With MS-PBEl, we obtain for neutral Mo on the Se site (Mo_Se) (3-fold site) in Chevrel phase CeMo6Se8 (supercell size: 30 atoms) (remark: doubtful: the moment doesn't fit the electron count, so bands are partly filled on this k-mesh) a total spin magnetic moment of the cell of 2.124 μB and a largest local spin magnetic moment μ_spin of 0.885 μB.
With DFT-PBEsol, we obtain for the (11-20) facet of KLiRhF6 (space group No. 149) (10.5 Å slab) a theoretical VBM–CBM gap of 0.00 eV.